DFT (r2SCAN) predicts that low-density amorphous InGaZnO4 (4.75 g/cm³) with one O atom replaced by Cl (charge +1, as a chloride ion, with Cl bonded to In at 2.49 Å, In at 2.65 Å, Zn at 2.75 Å) (remark: a learned potential made the glass) has a highest harmonic wavenumber of the defect's atoms, with the host held of 268 cm-1 and a Bader charge of that Cl of -0.61 e.